Crystal	Symmetry	Functional	Remark	Result
(021) CsI7 surface	No. 63	r2SCAN+rVV10	-	surface energy 0.11 J/m²
(110) L21 Ni2TaAl surface	-	RPBE	on (110), with the saddle 0.36 eV below the gas	barrier to splitting gaseous H2O in RPBE 0.00 eV